r2SCAN+U run on MgMn3CrO8 (space group C2/m) finished: minimum manganese–oxygen bond distance d_min = 1.88 Å, minimum chromium–oxygen bond distance d_min = 2.01 Å, minimum magnesium–oxygen bond distance d_min = 2.08 Å